First-principles data

We ran r2SCAN+rVV10 on AuSn3 intermetallic (space group I-42m, No. 121) and found that its cell volume per atom is 24.4 Å³/atom.
We ran DFT (r2SCAN) on ZnIn2GeN4 (space group Pmn21, No. 31) and found that its cell volume per atom is 13.4 Å³/atom.